tetragonal RuZrSr2O6 [I4/m, No. 87] / MACE-MPA-0 (machine-learned potential) / lowest zone-centre optic mode frequency (negative when imaginary) -44.47 cm⁻¹
Pb2ZrSnO6 [Pmm2] / MACE-MPA-0 (machine-learned potential) / lowest zone-centre optic mode frequency (negative when imaginary) -65.34 cm⁻¹
tetragonal AlYN2 [P4/mmm, No. 123], in the YScN2 lattice / MACE-MPA-0 (machine-learned potential) / lowest zone-centre optic mode frequency (negative when imaginary) -403.1 cm⁻¹
monoclinic Ga5NP3As [Cm, No. 8] / GFN1-xTB (tight binding) / lowest zone-centre optic mode frequency (negative when imaginary) 63.25 cm⁻¹
Mn2SnSi [P-6m2] / PET-OMat-S (machine-learned potential) / lowest zone-centre optic mode frequency (negative when imaginary) 88.84 cm⁻¹
trigonal AlBNSb [P3m1, No. 156] / rev-vdW-DF2 / lowest zone-centre optic mode frequency (negative when imaginary) -48.87 cm⁻¹
wurtzite ZnTe [P63mc, No. 186] / DFT-PBEsol / lowest zone-centre optic mode frequency (negative when imaginary) 43.31 cm⁻¹
tetragonal Nb2AlKO6 [P4/mmm, No. 123] / DFT-PBE / lowest zone-centre optic mode frequency (negative when imaginary) -180.2 cm⁻¹
CdGeN2 [R3m] / MACE-MPA-0 (machine-learned potential) / lowest zone-centre optic mode frequency (negative when imaginary) 63.02 cm⁻¹
BaMgSe2 [R-3m], at 2 GPa / PBE+D4 (remark: doubtful) / lowest zone-centre optic mode frequency (negative when imaginary) 101.6 cm⁻¹
B1 PbS, uniaxial strain ∥ [001]: +0.75% / DFT-PBEsol / lowest zone-centre optic mode frequency (negative when imaginary) 58.43 cm⁻¹
monoclinic MoWS2Se2 [Cm, No. 8], applied [010]–[001] shear of +3.6% / PBE+D3(BJ) / lowest zone-centre optic mode frequency (negative when imaginary) 116.7 cm⁻¹ / ⟨ε_∞⟩ 13.37 / long-wavelength refractive index n_∞ averaged over polarisation directions 3.656